DFT results

According to r2SCAN, hexagonal WC (space group P-6m2) (structure type WC, tensile axis ∥ [0001], other σij = 0) has a lowest phonon frequency (over a small supercell's wavevectors without the translations, negative if imaginary, at 10% tensile strain) of 3.14 THz and a lowest phonon frequency (over a small supercell's wavevectors without the translations, negative if imaginary, at 12.5% tensile strain) of 0.98 THz.
At the r2SCAN level, ZnO (space group P63mc) (wurtzite structure, under a constant hydrostatic pressure of 8 GPa, in shear on (0001) along [1-100], other stresses relaxed, stress and strain counted from the hydrostatic state) shows a lowest phonon frequency (over a small supercell's wavevectors without the translations, negative if imaginary, at 28% shear strain) of 1.42 THz.
At the r2SCAN level, InAs (space group F-43m) (under a constant hydrostatic pressure of 8 GPa, in tension along [100], other stresses relaxed, stress and strain counted from the hydrostatic state) (remark: past the first instability in r2SCAN) shows a lowest phonon frequency (over a small supercell's wavevectors without the translations, negative if imaginary, at 20% tensile strain) of 0.73 THz, a lowest phonon frequency (over a small supercell's wavevectors without the translations, negative if imaginary, at 22.5% tensile strain) of 0.62 THz, a lowest phonon frequency (over a small supercell's wavevectors without the translations, negative if imaginary, at 25% tensile strain) of -0.06 THz and a lowest phonon frequency (over a small supercell's wavevectors without the translations, negative if imaginary, at 27.5% tensile strain) of -0.39 THz.
At the r2SCAN level, hexagonal Ru (space group P63/mmc) (shear plane (0001), shear direction [2-1-10], remaining stresses zero) (remark: past the first instability in r2SCAN) shows a lowest phonon frequency (over a small supercell's wavevectors without the translations, negative if imaginary, at 10.5% shear strain) of -2.34 THz and a lowest phonon frequency (over a small supercell's wavevectors without the translations, negative if imaginary, at 14% shear strain) of -4.37 THz.